Simulation summary

| compound | space group | method | result | experiment |
|---|---|---|---|---|
| (111) cubic barium fluoride surface | Fm-3m | DFT-r2SCAN | γ_surf 0.35 J/m2 | surface energy 0.28 J/m² ((111) face, extrapolated to 0 K, cleavage or contact angle) |
| (101) monoclinic Fe13Ge2 surface | C2/m | DFT-r2SCAN | γ_surf 2.43 J/m2 | - |
| orthorhombic Na2Te2O7 | Imma | DD-r²SCANH with spin-orbit coupling | DD-r2SCANH minimum direct gap minus fundamental gap 0.02 eV | - |
| Mn3RhN antiperovskite | - | DFT-r2SCAN | maximum on-site magnetic moment 3.17 Bohr magnetons; magnetization 0.00 T; magnitude of the spin polarization at the Fermi level 0.00 %; energy by which FM order is favored over the best competing order -193 meV per magnetic atom | - |